Simulation summary

* ThZn3Ga [#107]: r2SCAN absorption of a small sphere in water (400 to 700 nm) 12 μm²/μm³, absorption of a small sphere in water (700 to 1350 nm) 4.4 μm²/μm³